compound & space group & method & formation energy per atom [eV atom⁻¹] \\
\hline
Ge4Sn2SiC & Pm & DFT-r2SCAN & 0.41 \\
GaTi$_{4}$C$_{2}$As & No. 187 & DFT-r2SCAN & -0.95 \\